{"compound": "RuNb4", "space_group": "P-1, triclinic", "system": "neutral Nb-site vacancy (V(Nb)) (next to 12 Nb and 2 Ru), 35-atom supercell", "method": "r2SCAN+SOC", "density of states within about 0.4 eV of the Fermi energy [states/eV per atom]": 0.811}
{"compound": "GaIn2BSb4", "space_group": "Pm, monoclinic", "method": "optB88-vdW", "density of states within about 0.4 eV of the Fermi energy [states/eV per atom]": 0.152}